When iPrOH adsorbed on bare GaN(10-10) (coverage 1.01 per nm², reacted: split into C3H7O (on Ga) and H (on N), 1 O-H bond opened) is calculated with ωB97M-V//r²SCAN+rVV10 (remark: not checked against measurements; other products may be lower), the ΔE<sub>ads</sub>, reactive, from the gas phase (exothermic < 0) is -2.62 eV.

We ran rev-vdW-DF2 on H<sub>2</sub> on the clean Ti-terminated TiN(111) surface (coverage 1.08 per nm², reacted: split into 2 × H (on Ti), 1 H-H bond opened) (remark: the same calculation in r2SCAN+rVV10 missed its lab check; other products may be lower) and found that its ΔE<sub>ads</sub>, reactive, from the gas phase (exothermic < 0) is -2.68 eV.

We ran vdW-DF2 on SiHCl<sub>3</sub> on the bare titanium (0001) surface (coverage 0.84 per nm², reacted: split into SiH (on Ti) and 3 × Cl (on Ti), 3 Si-Cl bonds opened) (remark: the same calculation in r2SCAN+rVV10 missed its lab check; other products may be lower) and found that its ΔE<sub>ads</sub>, reactive, from the gas phase (exothermic < 0) is -6.62 eV.

We ran RPBE-D3//r²SCAN+rVV10 on CF adsorbed on bare monoclinic HfO2(-111) (coverage 0.76 per nm², reacted: split into C (on Hf and O) and F (on Hf), 1 C-F bond opened) (remark: not checked against measurements; other products may be lower) and found that its ΔE<sub>ads</sub>, reactive, from the gas phase (exothermic < 0) is -3.57 eV.